First-principles data

r2SCAN ΔSCF on r2SCAN+rVV10 geometries predicts that a surface Mo atom (bonded to O and 10 Mo, and to N of the adsorbate; 0.9 Å below the adsorbate-free surface's top heavy atom; one of 2 alike) beside intact adsorbed Hf(NMe2)4 on p(2×1)-O/Mo(110) (0.5 ML, threefold hollow) (adsorbate coverage of 0.89 per nm²) (remark: its lab check passed, but had no case like this; partly dissociated, with a bond stretched by over 18%; at best metastable, as a reacted form is lower) has a core-level Mo 3d5/2 binding energy (from the Fermi level, calibrated to one measured line) of 228.10 eV, a core-level Mo 3d5/2 binding-energy shift (relative to the substrate's own line) of 0.20 eV, an initial-state part of the Mo 3d5/2 shift (relative to the substrate's own line) of 0.39 eV and a final-state (screening) part of the Mo 3d5/2 shift (relative to the substrate's own line) of -0.19 eV.